DFT results

- Mn₃Fe₂RuNi₃Ga₃ (Imm2, No. 44): r2SCAN meta-GGA crystal density 8.765 g cm⁻³, average nearest-neighbor distance ⟨d_NN⟩ 2.475 Å, unit-cell edge length a 4.086 Å, cell length b 12.25 Å, unit-cell edge length c 5.775 Å, average distance d_avg from Ru to the 8 nearest atoms 2.547 Å
- GdIrSi₃ (I4mm, No. 107): DFT (PBEsol) crystal density 8.510 g cm⁻³, average nearest-neighbor distance ⟨d_NN⟩ 2.480 Å, unit-cell edge length a 4.164 Å, unit-cell edge length c 9.760 Å, ⟨d_NN⟩ (Gd site, 17-fold coordination) 3.206 Å
- CuAu (Pmma, No. 51): r2SCAN meta-GGA crystal density 14.85 g cm⁻³, average nearest-neighbor distance ⟨d_NN⟩ 2.663 Å, unit-cell edge length a 4.526 Å, cell length b 2.800 Å, unit-cell edge length c 4.598 Å, ⟨d_NN⟩ (Cu site, 12-fold coordination) 2.748 Å [observed: CuAu (tetra-auricupride, P4/mmm): density 15.03 g/cm³]
- CsKLi₂ZrSe₄ (P2, No. 3): r2SCAN meta-GGA crystal density 3.527 g cm⁻³, average nearest-neighbor distance ⟨d_NN⟩ 2.793 Å, unit-cell edge length a 6.338 Å, cell length b 6.305 Å, unit-cell edge length c 7.520 Å, lattice angle β of the conventional cell 111.7 °